First-principles data

AlInGa₂S₆ (R3, No. 146) by SCAN (remark: doubtful: it includes the strain energy of another functional's geometry) -> ΔH_mix relative to InGaS₃ (R3c) and AlGaS₃ (R3c) 1.878 meV per atom